Calculated properties

Ga4SeS5 (P1, #1) by PBE+D4 (remark: doubtful: it includes the strain energy of another functional's geometry) -> alloy formation enthalpy from the Cc parent compounds Ga2Se3 and Ga2S3 4.197 meV atom⁻¹